Simulation summary

compound; space group; functional; result
La₄PtGa; P2₁/m; r2SCAN meta-GGA; "spontaneous magnetization 0.035 T; spin polarization P at the Fermi energy 1 %"
sulphotsumoite (Bi₃Te₂S); -; r²SCAN+rVV10; g(EF) 0.033 per eV per atom